We ran r²SCAN, with faces that a learned potential relaxed and DFT didn't on NiVTe2 (P-3m1) and found that its 5 nm particle formation energy from slabs optimized with a machine learning potential rather than DFT is -0.212 eV per atom.
When orthorhombic Gd2Ni3 (No. 64) is calculated with r²SCAN, with faces that a learned potential relaxed and DFT didn't, the 5 nm particle formation energy from slabs optimized with a machine learning potential rather than DFT is -0.108 eV per atom.
When rhombohedral Tl2BaO2 (No. 166) is calculated with r²SCAN, with faces that a learned potential relaxed and DFT didn't, the 5 nm particle formation energy from slabs optimized with a machine learning potential rather than DFT is -1.456 eV per atom.
We ran r²SCAN+rVV10, with faces that a learned potential relaxed and DFT didn't on Ag8Au (I4/mmm) and found that its 5 nm particle formation energy from slabs optimized with a machine learning potential rather than DFT is 0.146 eV per atom.
When Ti3V2Si3 (P63/mcm) is calculated with r²SCAN, with faces that a learned potential relaxed and DFT didn't, the 5 nm particle formation energy from slabs optimized with a machine learning potential rather than DFT is -0.499 eV per atom.
When monoclinic Sr4V4O11 (No. 6) is calculated with r²SCAN, with faces that a learned potential relaxed and DFT didn't, the 5 nm particle formation energy from slabs optimized with a machine learning potential rather than DFT is -2.837 eV per atom.
We ran r²SCAN+rVV10, with faces that a learned potential relaxed and DFT didn't on triclinic Mg3Cd2In6 (No. 2) and found that its 5 nm particle formation energy from slabs optimized with a machine learning potential rather than DFT is 0.067 eV per atom.
We ran r²SCAN, with faces that a learned potential relaxed and DFT didn't on monoclinic CuSi2P3 (No. 9) and found that its 5 nm particle formation energy from slabs optimized with a machine learning potential rather than DFT is -0.111 eV per atom.